Calculated properties

[RPBE] Al2Y (Fd-3m) (remark: not checked against measurements): e-ph coupling constant = 0.359, transport lambda from the Eliashberg transport spectral function, 2∫α²_trF(ω)/ω dω = 0.375, logarithmic mean phonon energy, ω_log = 21.1 meV
[ωB97M-V//r2SCAN+rVV10] NiCl2(10-14), reaction Ni(OCH3)2* → Ni vacancy + Ni(OCH3)2(g) at a top Ni atom (originally bonded to 5 Cl), 1.44 nm² cell (remark: not checked against measurements): energy to desorb the etch product = 4.31 eV